Calculations on HI* on CO-precovered Ru(0001), 9.8 CO nm⁻² (1.02 nm² cell) with r2SCAN+rVV10//rev-vdW-DF2 (remark: the same calculation in rev-vdW-DF2 missed its lab check on clean surfaces) yield a binding energy to the surface (negative if bound) of -0.79 eV.

Calculations on C on O's site next to S on O's site in α-quartz SiO2 in P3221 (charge +1, spin 1/2, about C1 symmetry, nucleus: O with 2 Si at 1.60 to 1.62 Å, 2.73 Å from the atom with the most spin) with PBEsol on HSE06 geometries yield a Fermi contact hyperfine coupling a_iso of ¹⁷O of -22.5 MHz, an electron–nuclear dipolar coupling constant T for ¹⁷O (A∥ = A_iso + 2T) of -3.67 MHz, an e²qQ/h for ¹⁷O of -4.91 MHz and a Voronoi atomic spin population ρ of 0.025 electrons.

With r2SCAN+rVV10, we obtain for HfO₂:Ca (Pca2₁, 6.25% cation-site substitution, 3.12% of O sites vacant for charge balance) (clamped to the polar phase's (111) plane at 0% biaxial strain, in its own lowest orientation, one quasi-random Hf30Ca2O62 cell) (remark: not checked against measurements) a ΔE relative to the polar Pca2_1 film of 0.0 meV per formula unit.

Calculations on chlorine-doped rutile GeO₂ (P42/mnm), 1.04% O-site substitution, 7.5×10²⁰ cm⁻³ (periodic array of neutral dopants, at the undoped r2SCAN lattice, no spin-orbit coupling) with r2SCAN (remark: the same calculation in HSE06 missed its lab check) yield a calculated band-gap change ΔEg for jellium electron doping of the pure host to the same carrier concentration of 0.001 eV, an optical band gap widening (undoped host, same electron concentration, jellium background) of 1.050 eV, a conductivity effective mass of the undoped host with an equal electron concentration in jellium of 0.412 m_0 and an unscreened plasma frequency of the undoped host with the same number of electrons in a jellium background of 1.58 eV.